Calculated properties

ScCuO2, (11-20)-oriented film, thickness ~10 Å, In replacing the outermost Sc atoms; hybrid DFT (HSE06); computed band gap Eg: 2.04 eV